DFT results

[PBEsol] diffusion of the interstitial N along the coincidence interface of Al3Sc(111) with N-terminated WC-type TaN(0001), commensurate 1:4 interface supercell, rotated 0°, TaN strained -1.6%/-1.6% (remark: the same calculation in r2SCAN missed its lab check; an idealized interface): ΔE_seg (reference: same defect in bulk Al3Sc, negative = segregation favored) = -0.08 eV